Computed values

According to DFT (r2SCAN), cubic Hf2MnIr [Fm-3m, No. 225] has a N_5d(E_F) of Hf in states/(eV·Hf atom) of 0.11, a N_3d(E_F) of Mn in states/(eV·Mn atom) of 0.13 and a N_5d(E_F) of Ir in states/(eV·Ir atom) of 0.039.

According to r²SCAN with spin–orbit coupling, orthorhombic plumbous oxide [Cmcm, No. 63] has a valence-band spin splitting Δ_v of 0.00 meV, a VB spin-splitting coefficient α of 0.00 eV Å, an energy separation of the spin-split conduction bands of 0.00 meV and a coefficient α of the linear-in-k spin splitting in the conduction band of 0.00 eV Å.

At the DFT (r2SCAN) level, monoclinic Fe6Al5 [C2/m, No. 12] shows a N_3d(E_F) of Fe in states/(eV·Fe atom) of 0.50 and a N_3p(E_F) of Al in states/(eV·Al atom) of 0.17.

According to r²SCAN+rVV10 shifted to the HSE06 gap, triclinic NbSeO5 [P1, No. 1] has a long-wavelength refractive index of 2.04, a high-frequency dielectric constant ε_∞ of 4.17, a refractive index n (λ = 589 nm) of 2.10, a static electronic birefringence of 0.261, a birefringence value (Δn) at λ = 589 nm of 0.296 and an Abbe number (ν_d) of 25.

At the r²SCAN shifted to the HSE06 gap level, trigonal LaYTeO6 [P-31c, No. 163] shows a direct absorption onset at α = 1 μm⁻¹ of 5.39 eV, a calculated energy difference ΔE (absorption onset minus band gap) of 0.21 eV, a direct absorption onset at α = 10 μm⁻¹ of 5.78 eV, a 589 nm absorption coefficient due to k-conserving transitions of 0.00 per μm and an ideal PCE at 0.5 μm absorber thickness (direct transitions only) of 0.0 %.

According to DFT (r2SCAN), orthorhombic CoRu4Ir [Amm2, No. 38] has a ρλ product along the least favorable axis of 19.4 ×10⁻¹⁶ Ω m².

At the r²SCAN+rVV10 level, triclinic C18H26N4O12Zn [P-1, No. 2] shows an elastic stiffness C24 of 0.7 GPa, an elastic stiffness C25 of -2.5 GPa, an elastic stiffness C26 of -7.3 GPa, an elastic stiffness C34 of 0.0 GPa, an elastic stiffness C35 of -7.4 GPa and an elastic stiffness C36 of 1.0 GPa.

At the r²SCAN+rVV10 level, Cs6Dy21S34Cl [C2/m] shows a n(Cs 5p) per atom summed over filled states of 6.0, a Cs 5p-band center vs. VBM (occupied states) of -7.38 eV, a n(Dy 5d) per atom summed over filled states of 1.8, a n(S 3p) per atom summed over filled states of 4.8, a S 3p-band center vs. VBM (occupied states) of -1.71 eV and a n(Cl 3p) per atom summed over filled states of 5.8.

According to DFT (r2SCAN), tetragonal Sc2Pt3CuSi4 [P-4m2, No. 115] has a calculated E_gap with SO coupling of 0.00 eV.

At the r²SCAN+U level, LaTi6O12 [Cm] shows an energy above the hull (EAH) of 62 meV/atom and a ρ of 4.64 g/cm³.

At the hybrid DFT (HSE06) level, K3TlMn2Br8 [P-3m1] shows a calculated bandgap energy of 4.5 eV.

At the DFT (r2SCAN) level, tetragonal Sr2RhPt3Sn4 [P-4m2, No. 115] shows an E_f of -0.8 eV/atom.